{"formula": "BiSbTe3", "sg": "P2/m", "case": "Mn(i), an ordered alloy", "xc": "r²SCAN+rVV10", "dNN(Mn–Te) at q = +2 [Å]": 2.86}